Simulation summary

With r2SCAN+rVV10, we obtain for CoMn₄Ni₄Pt [P4/m, #83] (remark: not the ground state; doubtful: it relaxed to a cell whose proportions differ from the given one's by over 8%) a density of states within about 0.2 eV of the Fermi level of 0.485 states/eV per atom, a spin polarisation near the Fermi level of -43.08 %, a largest spin moment on one atom of 3.766 μB and an orbital moment of the most magnetic element of 0.011 μB. Calculations on Ag₃PdSr₄ [R-3m, #166] with optB86b-vdW yield a density of states within about 0.2 eV of the Fermi level of 0.705 states/eV per atom. Calculations on TiGa2 [Cmmm] (-1.2% uniaxial strain along [010]) with WC yield a density of states within about 0.2 eV of the Fermi level of 0.393 states/eV per atom. Calculations on NaCl-type zinc monoselenide with rSCAN yield a density of states within about 0.2 eV of the Fermi level of 0.277 states/eV per atom and a mean Fermi velocity of 4.201 10⁵ m/s.